formula; symmetry; case; method; result
Sr2CuO3; Immm; neutral Sr vacancy, 30-atom cell, from the pure elements; PBE; formation enthalpy 5.68 eV
PtPd2; P-3m1; neutral Pd vacancy (next to 6 Pd and 6 Pt), 24-atom cell, Pd-rich; PET-MAD-S 1.6 (machine-learned potential); formation enthalpy 1.08 eV
TiTaSi₄; #12; -; PBE; formation energy -0.42 eV atom⁻¹
HfNbC₂; #156; point defect P_C, sublattice concentration 1/18; PBEsol; ΔE_sub 0.44 eV